Crystal	Space group	Case	measured	Method	Remark	Result
hexagonal WC	-	-	a = 2.906, c = 2.836 Å (298 K, grains in Co-bonded hard alloy, nitrided, X-ray diffraction), density 15.8 g/cm³ (hexagonal, X-ray density)	r2SCAN	-	lattice constant a 2.912 Å; lattice constant c 2.836 Å; density 15.61 g/cm³; mean distance to the nearest neighbour 2.199 Å; mean distance from C to its 6 nearest neighbours 2.199 Å
BiMoN3	Cmcm	-3% biaxial strain in the (001) plane	-	r2SCAN	without LO-TO splitting	top optical phonon 895 cm⁻¹
chalcopyrite CdSiAs2	-	biaxially strained by +1% in the (100) plane	-	HSE06	-	volume 24.2 Å³ per atom
Cd3HgSeTe3	No. 160	-	-	r2SCAN	-	energy of formation -0.49 eV per atom
Ga2TeS	No. 186	biaxially strained by +2.4% in the (0001) plane	-	rVV10	-	lowest optical phonon at the zone centre (negative if imaginary) 17.11 cm⁻¹
PtRu3Zr2Si3	No. 38	-	-	PBEsol	-	energy of formation -0.83 eV per atom
Hf2TiSiC4	P3m1	-	-	PBEsol	without LO-TO splitting	top optical phonon 761 cm⁻¹
PtSr2H4	No. 139	-	-	BEEF-vdW	-	hole mass (harmonic mean over directions) 0.575 m_e; shear modulus (Hill average) 21.29 GPa; Young's modulus (Hill average) 53.82 GPa; elastic constant C11 80.17 GPa; elastic constant C12 12.73 GPa
La4Se3SCl4	No. 6	+2.4% equibiaxial strain in (001), other strain components zero	-	PBEsol	-	energy relative to the unstrained cell 12.96 meV/atom; mean in-plane stress, positive in tension 3.372 GPa
CdZn3Se3Te	R3m	-	-	LDA	-	lowest optical phonon at the zone centre (negative if imaginary) 31.97 cm⁻¹
SnCaBr4	No. 12	-	-	HSE06+BSE	-	refractive index at 589 nm with excitons 2.368
AlCuRu2	No. 225	-	-	PET-OMat-S (machine-learned potential)	without LO-TO splitting	top optical phonon 316 cm⁻¹
NaPbIrH6	F-43m	-	-	PBEsol	-	Poisson's ratio (Hill average) 0.336; longitudinal speed of sound in a polycrystal 3.028 km/s; transverse speed of sound in a polycrystal 1.504 km/s; elastic Debye temperature 225.1 K
GaTlLi2Te4	No. 82	+2% uniaxial deformation along [001]	-	r²SCAN0	-	calculated smallest direct gap 2.482 eV
BaIrRhO6	P312	-1% uniaxial strain along [0001]	-	HSE06	doubtful	calculated smallest direct gap 0.708 eV
MoZnN2	No. 186	biaxially strained by +1% in the (10-10) plane	-	r2SCAN	-	density of states within about 0.2 eV of the Fermi level 0.021 states/eV per atom; energy relative to the unstrained cell 3.836 meV/atom; mean in-plane stress, positive in tension 5.738 GPa